Compound, Space group, Functional, Result
LaZnSbN, R3m, r²SCAN+D3(BJ)-ATM+SOC, cell volume per atom 22.8 Å^3/atom
TmBi₂O₄Br, P4/mmm, r²SCAN, heat of formation -2.13 eV per atom